First-principles data

According to HSE06+BSE, Cl6InK4Tl (C2/m, No. 12) ((010)-plane biaxial strain: +1.5%) has a binding energy of the lowest direct exciton of 1.059 eV, an energy of the lowest bright exciton of 3.306 eV and a refractive index at 589 nm with excitons of 2.031.
At the SevenNet-l3i5 (machine-learned potential) level, FeMnPdPt (I-4m2, No. 119) (remark: not the ground state; without LO-TO splitting) shows a top optical phonon of 233 cm⁻¹.
At the PBEsol level, Hg3Se3SnTe (Amm2, No. 38) shows a bulk modulus of 65 GPa.
At the PET-OMAD-S (machine-learned potential) level, Au4In3La (P4/mmm, No. 123) shows a lowest optical phonon at the zone centre (negative if imaginary) of -51.37 cm⁻¹.